When orthorhombic Mo<sub>3</sub>IrB<sub>3</sub> (Cmcm) is calculated with r2SCAN meta-GGA, the elastic stiffness constant C<sub>11</sub> is 507 GPa, the elastic stiffness constant C<sub>12</sub> is 242 GPa, the elastic stiffness constant C<sub>13</sub> is 238 GPa, the elastic stiffness constant C<sub>22</sub> is 500 GPa, the elastic stiffness constant C<sub>23</sub> is 219 GPa and the elastic stiffness constant C<sub>33</sub> is 508 GPa.
We ran r²SCAN+rVV10 on orthorhombic Pr(HPO<sub>3</sub>)(H<sub>2</sub>PO<sub>2</sub>)·2H<sub>2</sub>O (P2<sub>1</sub>2<sub>1</sub>2<sub>1</sub>) and found that its elastic stiffness constant C<sub>11</sub> is 47.5 GPa, its elastic stiffness constant C<sub>12</sub> is 4.4 GPa, its elastic stiffness constant C<sub>13</sub> is 9.3 GPa, its elastic stiffness constant C<sub>22</sub> is 107 GPa, its elastic stiffness constant C<sub>23</sub> is 0.2 GPa and its elastic stiffness constant C<sub>33</sub> is 32.0 GPa.
We ran r2SCAN meta-GGA on monoclinic Ca<sub>2</sub>AgZn<sub>2</sub> (C2/c) and found that its elastic stiffness constant C<sub>11</sub> is 67.0 GPa, its elastic stiffness constant C<sub>12</sub> is 23.4 GPa, its elastic stiffness constant C<sub>13</sub> is 46.6 GPa, its elastic stiffness constant C<sub>22</sub> is 64.9 GPa, its elastic stiffness constant C<sub>23</sub> is 35.2 GPa and its elastic stiffness constant C<sub>33</sub> is 62.3 GPa.
When orthorhombic PtRh<sub>2</sub>Te<sub>2</sub> (Ibam) is calculated with r2SCAN meta-GGA, the elastic stiffness constant C<sub>44</sub> is 27.1 GPa, the elastic stiffness constant C<sub>55</sub> is 27.0 GPa and the elastic stiffness constant C<sub>66</sub> is 59.8 GPa.
We ran r²SCAN+rVV10 on monoclinic Ca<sub>4</sub>PBr<sub>5</sub> (C2/m) and found that its elastic stiffness constant C<sub>44</sub> is 18.5 GPa, its elastic stiffness constant C<sub>55</sub> is 10.0 GPa, its elastic stiffness constant C<sub>66</sub> is 15.6 GPa, its elastic stiffness constant C<sub>15</sub> is 2.5 GPa, its elastic stiffness constant C<sub>25</sub> is -2.0 GPa and its elastic stiffness constant C<sub>35</sub> is -5.3 GPa.
When orthorhombic Ba<sub>7</sub>BiSe<sub>5</sub> (Cmcm) is calculated with r²SCAN+rVV10, the elastic stiffness constant C<sub>44</sub> is 14.8 GPa, the elastic stiffness constant C<sub>55</sub> is 19.3 GPa and the elastic stiffness constant C<sub>66</sub> is 28.7 GPa.
We ran r2SCAN meta-GGA on BaPtN (P42/mmc) and found that its elastic stiffness constant C<sub>11</sub> is 249 GPa, its elastic stiffness constant C<sub>12</sub> is 61.9 GPa, its elastic stiffness constant C<sub>13</sub> is 53.4 GPa, its elastic stiffness constant C<sub>33</sub> is 126 GPa, its elastic stiffness constant C<sub>44</sub> is 33.1 GPa and its elastic stiffness constant C<sub>66</sub> is 24.8 GPa.
When rhombohedral In<sub>3</sub>SnO<sub>6</sub> (R-3) is calculated with r2SCAN meta-GGA, the elastic stiffness constant C<sub>11</sub> is 231 GPa, the elastic stiffness constant C<sub>12</sub> is 112 GPa, the elastic stiffness constant C<sub>13</sub> is 121 GPa, the elastic stiffness constant C<sub>33</sub> is 196 GPa, the elastic stiffness constant C<sub>44</sub> is 52.8 GPa and the elastic stiffness constant C<sub>14</sub> is -5.7 GPa.